Calculated properties

Crystal	Case	Functional	Remark	Hf 4f7/2 chemical shift referenced to the substrate's own Hf 4f7/2 line [eV]
HfO2(001) (monoclinic, fluorinated, bridging F: 7.6 nm⁻²)	surface Hf atom (bonded to 4 O and 2 F, and to F of the adsorbate; 1.1 Å below the adsorbate-free surface's top heavy atom; one of 2 alike) beside reacted SiF4 (split into F3Si (on Hf and O) and F (on Hf)), at a coverage of 0.95/nm²	PBEsol ΔSCF on r2SCAN+rVV10 geometries	its lab check passed, but had no case like this; one of several forms of this termination; the surface is metastable, as it has a lower form; other products may be lower; less sure for a transition metal in a compound	0.27